Simulation summary

MgZnGaAl2 in I4mm | rMS-RPBEl (remark: doubtful: it includes the strain energy of another functional's geometry) | formation energy from the elements: -0.1 eV atom⁻¹
Sc2GeSe4 in P-1 | r2SCAN | formation energy from the elements: -1.4 eV atom⁻¹